## K2Mn3S4 [C222]
GGA-PBE results
largest atomic moment: 3.70 μB
magnetisation: 0.29 T
lead of parallel spins over the best other order: -628 meV per magnetic atom

## Ba2FeTaO6 [Fm-3m]
r2SCAN+U results
density: 7.54 g/cm³
energy above competing phases: -56 meV/atom